DFT results

| crystal | symmetry | functional | calculated band gap [eV] |
|---|---|---|---|
| tetragonal OsAl$_{2}$ | I4/mmm | r2SCAN+rVV10 | 0.46 |